Computed values

| Compound | Space group | Case | Theory | Result |
|---|---|---|---|---|
| GaO3Y | C2/m | - | MACE-MPA-0 (machine-learned potential) | energy relative to the Pnma structure 121.7 meV/atom |
| BeBr2 | Ibam | uniaxial [001] strain of -1.2% | PET-OMat-S+D3(BJ) (machine-learned potential) | energy relative to the unstrained cell 0.511 meV/atom; uniaxial stress, positive in tension -0.538 GPa |
| Cd2HgSTe2 | P3m1 | - | Stillinger-Weber (force field) | shear modulus (Hill average) 21.42 GPa; Young's modulus (Hill average) 55.88 GPa; elastic constant C11 76.79 GPa; elastic constant C12 32.38 GPa; elastic constant C13 31.58 GPa; elastic constant C33 84.50 GPa |
| MgO2Zn | P3m1 | (0001)-plane biaxial strain: +2% | DFT (PBE) | lattice constant a 3.366 Å; lattice constant c 5.093 Å; density 4.044 g/cm³; mean distance to the nearest neighbour 2.011 Å; shortest distance from Mg to its first shell of neighbours 2.006 Å; longest distance from Mg to its first shell of neighbours 2.014 Å |